tetragonal lithium indium oxide (ε_biax = +2% in the (001) plane) was studied in GGA-PBEsol, where its theoretical lowest direct band-gap energy E_dir equals 2.432 eV. Within PBE0, cubic aluminum phosphide (pressure: 4.5 GPa) is found to have a theoretical lowest direct band-gap energy E_dir of 5.336 eV. In the lab, AlP (zincblende, F-43m) at ambient pressure shows a smallest direct gap of 3.63 eV (4 K, optical).